Simulation summary

According to HSE06, ordered Mg0.5Hg0.5O (space group R-3m) has a lattice constant a of 3.217 Å, a lattice constant c of 18.07 Å, a density of 7.904 g/cm³, a mean distance to the nearest neighbour of 2.017 Å, a shortest distance from Mg to its first shell of neighbours of 2.124 Å and a longest distance from Mg to its first shell of neighbours of 2.124 Å.